Computed values

antiperovskite SnSc3C by RPA on RPBE's orbitals, for r²SCAN+rVV10's lowest face => surface energy by the RPA 1.51 J/m²
W3Ta4Ti in Pmmm by r²SCAN => volume 16.9 Å³ per atom
CrMgO4 (114) in I4_1/a, no spin by r²SCAN => surface energy 0.38 J/m²
AlRh2Mg3 (110) in Fd-3m by r²SCAN => surface energy 1.48 J/m²
AlCu2BSe4 in I-4 by r²SCAN => bulk modulus 83 GPa
Nb2Sn in P42/mnm by r²SCAN => shear modulus 56 GPa, Young's modulus 151 GPa
Ni2V2O7 in P21/c by r²SCAN+U => calculated band gap 2.82 eV
Hf3S in Cmcm, interstitial He by r²SCAN => change of the cell's net moment with one He atom added 0.00 μB
HgMg2Se3 in Cc by r²SCAN+rVV10 => density 5.00 g/cm³, energy above competing phases 29 meV/atom, cohesive energy 3.11 eV/atom
Mg32GeC15 in Im-3m by r²SCANh => volume 13.7 Å³ per atom
ZnDyKSe3 in Cmcm by the study of doping limits (r²SCAN+rVV10, against HSE06's band edges) => p-type doping limit above the valence-band top 0.05 eV, n-type doping limit below the conduction-band bottom 0.55 eV, lower doping limit 0.05 eV
KZnP in P63/mmc by an optimally tuned hybrid (PBE-based) => tuned share of exact exchange at short range 23.8 %, spread of the Wannier function that it's tuned on 3.56 Å²
CdBaPF in P4/nmm by r²SCAN+rVV10 => calculated least direct gap 1.43 eV
La6P2Se3S in C2/m by r²SCAN => net magnetic moment 0.00 μB per atom
Ba2KO in Cmme by r²SCAN+rVV10 => volume 54.6 Å³ per atom
BaCu10P4 in C2/m by PBEsol => formation energy -0.28 eV per atom